According to r²SCAN molecular dynamics, the recoil ejection of Cl from the surface of bare NiAl(110) + 8.7 Cl/nm² (kick along the outward normal to the Cl atom, which has 1 Cl-Ni and 2 Cl-Al bonds to the surface and is outermost, 0.92 nm² cell at 0 K, one trajectory after a recoil of 3.829 eV) (remark: the fragment may still share charge with the slab where its flight was stopped) has a greatest force pulling the Cl back of 1.66 eV/Å, a rise of the Cl at the greatest force of 0.67 Å, an angle of its flight from the normal (as the Cl comes clear) of 4 degrees, a kinetic energy of its lateral motion (as the Cl comes clear) of 0.00 eV, a kinetic energy of the slab (as the Cl comes clear) of 0.15 eV and a largest displacement in the slab (as the Cl comes clear) of 0.15 Å.